DFT results

DFT (LDA) run on NbS2 (R-3m) finished: D(E) averaged from about 0.4 eV below to about 0.4 eV above E_F = 0.521 states/eV per atom
hybrid DFT (HSE06) run on TaRu3 (P63/mmc) finished: D(E) averaged from about 0.4 eV below to about 0.4 eV above E_F = 0.794 states/eV per atom